Calculated properties

formula & space group & theory & remark & result \\
\hline
HfCrAs2 & #164 & WC & - & electronic density of states near the Fermi level (within about 0.4 eV) 0.487 states/eV per atom; highest spin moment of any atom 2.731 μB \\
Au3AgLi4Se4 & #12 & HSE06 hybrid DFT & doubtful: it relaxed to a cell whose proportions differ from the given one's by over 8% & volume per atom 22.2 Å^3/atom \\
TiLaC & #59 & DFT (PBEsol) & - & bulk resistivity at room temperature 63.3 μΩ-cm \\
PtNaRbF6 & #149 & r²SCAN+SOC & doubtful & conduction-band effective mass 6.54 m₀ \\